Q: What does HSE06+D3(BJ) give for In2TeSe (P1)?
A: The mixing enthalpy with respect to C2/m InSe and C2/m InTe is 15.58 meV atom⁻¹.